DFT results

Within DFT-HSE06, the SrTcO3 (001) surface [No. 12] (12.3 Å thick film) is found to have a work function φ of 3.79 eV.